Simulation summary

At the ωB97X-D3(BJ) level, the transition state of the gas-phase addition Ta((CH3)3CN)(N(CH3)2)3 + BCl3 → Ta(BCl2NC(CH3)3)(N(CH3)2)3Cl (2-step reaction in the singlet state, step 2) shows a B-Cl distance (bond that the reaction breaks) of 2.05 Å, a B-Cl Mayer bond order (bond that the reaction breaks) of 0.75, a Ta-Cl distance (bond that the reaction forms) of 2.71 Å, a Ta-Cl Mayer bond order (bond that the reaction forms) of 0.45, a B-N distance (bond that the reaction forms) of 1.45 Å and a B-N Mayer bond order (bond that the reaction forms) of 1.13.
At the ωB97X-D3(BJ) level, the initial complex of HfH2Cl2 with BH3 on the gas-phase ligand-exchange pathway to HfH3Cl + BH2Cl (in the singlet electronic state) shows a B-Cl distance (bond that the reaction forms) of 3.91 Å and a B-Cl Mayer bond order (bond that the reaction forms) of 0.00.
At the ωB97X-D3(BJ) level, the initial complex of MoHCl3 with BH3 on the gas-phase ligand-exchange pathway to MoH2Cl2 + BH2Cl (triplet state) shows a B-Cl distance (bond that the reaction forms) of 3.54 Å and a B-Cl Mayer bond order (bond that the reaction forms) of 0.00.
At the ωB97X-D3(BJ) level, an intermediate in the gas-phase addition of BCl3 to VOCl3 to form V(BCl2O)Cl4 (2S+1 = 1, both reactant-side and product-side bonds present) shows a B-Cl distance (bond that the reaction breaks) of 2.02 Å, a B-Cl Mayer bond order (bond that the reaction breaks) of 0.67, a V-Cl distance (bond that the reaction forms) of 2.38 Å, a V-Cl Mayer bond order (bond that the reaction forms) of 0.76, a B-O distance (bond that the reaction forms) of 1.47 Å and a B-O Mayer bond order (bond that the reaction forms) of 0.86.
At the ωB97X-D3(BJ) level, the exchange reaction BCl2CH3(g) + Al(CH3)3(g) → BCl(CH3)2(g) + Al(CH3)2Cl(g) shows a B-Cl distance (reacting bond in the first reactant) of 1.75 Å, a B-Cl Mayer bond order (reacting bond in the first reactant) of 1.30, a Hirshfeld charge on the B in the first reactant of 0.18 e, a Al-C distance (reacting bond in the second reactant) of 1.96 Å, a Al-C Mayer bond order (reacting bond in the second reactant) of 1.05 and a Hirshfeld charge on the Al in the second reactant of 0.59 e.